DFT results

Calculations on the gas-phase EI fragmentation OCH3 + e⁻ → [CH3]⁺ + O + 2e⁻ (parent molecule: methoxy radical) with r2SCAN-D4//ωB97X-D3(BJ) (remark: not checked against measurements) yield an Eth (thermochemical, 0 K) of 14.05 eV.

Calculations on the gas-phase dissociative ionization e⁻ + AlH2(iBu) → AlH(iBu) + H⁺ + 2 e⁻ with CCSD(T)//ωB97X-D3(BJ) (remark: not checked against measurements) yield an Eth (thermochemical, 0 K) of 17.20 eV.

Calculations on the gas-phase ion-pair formation e⁻ + AlH(NEtMe2) → Al(NEtMe2)⁺ + H⁻ + e⁻ with B2GP-PLYP-D3(BJ)//ωB97X-D3(BJ) (remark: not checked against measurements) yield an Eth (thermochemical, 0 K) of 7.01 eV.

Calculations on the gas-phase dissociative electron attachment e⁻ + ZnH(OtBu) → Zn(OtBu) + H⁻ with B2GP-PLYP-D3(BJ)//ωB97X-D3(BJ) (remark: not checked against measurements) yield an Eth (thermochemical, 0 K) of 2.85 eV.

Calculations on dissociative electron ionisation of isolated FeH(CO)3 (products: FeH(CO)2, CO⁺, 2 e⁻) with PBE0-D3(BJ)//ωB97X-D3(BJ) (remark: not checked against measurements; a ground state's spin is unsure) yield an Eth (thermochemical, 0 K) of 15.60 eV.

With ωB97M-V//ωB97X-D3(BJ), we obtain for the gas-phase dissociative ionization e⁻ + GaMeEt → GaMe + C2H5⁺ + 2 e⁻ (remark: not checked against measurements) an Eth (thermochemical, 0 K) of 9.15 eV.

With PBE0-D3(BJ)//ωB97X-D3(BJ), we obtain for the gas-phase ion-pair process e⁻ + AsH(CF3) → AsH⁺ + CF3⁻ + e⁻ (remark: not checked against measurements) an Eth (thermochemical, 0 K) of 10.57 eV.

With PBE0-D3(BJ)//ωB97X-D3(BJ), we obtain for Cl⁻ production by DEA to gas-phase SiFCl3 with SiFCl2 as the neutral fragment (remark: not checked against measurements) an Eth (thermochemical, 0 K) of 1.16 eV.

Calculations on the reaction HfH2F(g) + e⁻ → HfH2⁺(g) + F⁻(g) + e⁻ with r2SCAN-D4//ωB97X-D3(BJ) (remark: not checked against measurements; a structure keeps a stray imaginary mode) yield an Eth (thermochemical, 0 K) of 10.97 eV.

Calculations on the gas-phase dissociative electron attachment e⁻ + BMe2(OiPr) → BMe(OiPr) + CH3⁻ with B2GP-PLYP-D3(BJ)//ωB97X-D3(BJ) (remark: not checked against measurements) yield an Eth (thermochemical, 0 K) of 4.30 eV.

With B2GP-PLYP-D3(BJ)//ωB97X-D3(BJ), we obtain for the gas-phase dissociative ionization e⁻ + CoH2Cl → CoHCl⁺ (rearranged) + H + 2 e⁻ (remark: not checked against measurements; a ground state's spin is unsure; a species has a lower, rearranged form) an Eth (thermochemical, 0 K) of 9.18 eV.

Calculations on the gas-phase dissociative ionization e⁻ + SnH2(NMe3) → SnH2⁺ (as loosely held pieces) + NMe3 + 2 e⁻ with r2SCAN-D4//ωB97X-D3(BJ) (remark: not checked against measurements) yield an Eth (thermochemical, 0 K) of 8.90 eV.

Calculations on the gas-phase dissociative electron attachment e⁻ + BOBr → BBr + O⁻ with r2SCAN-D4//ωB97X-D3(BJ) (remark: not checked against measurements) yield an Eth (thermochemical, 0 K) of 6.98 eV.

With r2SCAN-D4//ωB97X-D3(BJ), we obtain for the gas-phase dissociative ionization e⁻ + c-C3F6O → C2F3O (SMILES F[C]1OC1(F)F) + CF3⁺ + 2 e⁻ (parent molecule: hexafluoropropylene oxide) an Eth (thermochemical, 0 K) of 12.98 eV.

With PBE0-D3(BJ)//ωB97X-D3(BJ), we obtain for the gas-phase ion-pair formation e⁻ + MeNO2 → CH2NO2⁺ (rearranged) + H⁻ + e⁻ (parent molecule: nitromethane) (remark: not checked against measurements) an Eth (thermochemical, 0 K) of 12.82 eV.

With ωB97M-V//ωB97X-D3(BJ), we obtain for the gas-phase dissociative electron attachment e⁻ + PH(iPr) → P(iPr)⁻ + H (remark: not checked against measurements) an Eth (thermochemical, 0 K) of 2.45 eV.

Calculations on the gas-phase dissociative electron attachment e⁻ + TaCl3(OiPr) → TaCl2(OiPr) + Cl⁻ with B2GP-PLYP-D3(BJ)//ωB97X-D3(BJ) (remark: not checked against measurements) yield an Eth (thermochemical, 0 K) of 0.83 eV.

Calculations on the gas-phase EI fragmentation MoH2Cl3 + e⁻ → [MoHCl3]⁺ + H + 2e⁻ with B2GP-PLYP-D3(BJ)//ωB97X-D3(BJ) (remark: not checked against measurements) yield an Eth (thermochemical, 0 K) of 10.61 eV.

Calculations on the electron-induced ion-pair dissociation of gaseous MnBr(CO)5 into CO⁺ and MnBr(CO)4⁻ with B2GP-PLYP-D3(BJ)//ωB97X-D3(BJ) (remark: not checked against measurements; spin-contaminated) yield an Eth (thermochemical, 0 K) of 13.39 eV.

With ωB97M-V//ωB97X-D3(BJ), we obtain for the electron-attachment-induced fragmentation of vapor-phase MoF4(NH2) into MoF3(NH2)⁻ and neutral F (remark: not checked against measurements) an Eth (thermochemical, 0 K) of 2.94 eV.

With B2GP-PLYP-D3(BJ)//ωB97X-D3(BJ), we obtain for the gas-phase dissociative ionization e⁻ + Sn(CH2tBu)Cl3 → Sn(CH2tBu)Cl2 + Cl⁺ + 2 e⁻ (remark: not checked against measurements) an Eth (thermochemical, 0 K) of 16.58 eV.

With B2GP-PLYP-D3(BJ)//ωB97X-D3(BJ), we obtain for the electron-attachment-induced fragmentation of vapor-phase IrOBr3 into IrOBr2⁻ and neutral Br (remark: not checked against measurements) an Eth (thermochemical, 0 K) of -0.78 eV.

With B2GP-PLYP-D3(BJ)//ωB97X-D3(BJ), we obtain for the gas-phase dissociative electron attachment e⁻ + thd → (CH3)3CCCHC(O)C(CH3)3 + O⁻ (parent molecule: the neutral radical of the 2,2,6,6-tetramethyl-3,5-heptanedionato ligand) (remark: not checked against measurements) an Eth (thermochemical, 0 K) of 3.84 eV.

Calculations on the gas-phase dissociative electron attachment e⁻ + W(iPr)F5 → W(iPr)F4 + F⁻ with r2SCAN-D4//ωB97X-D3(BJ) (remark: not checked against measurements) yield an Eth (thermochemical, 0 K) of 1.36 eV.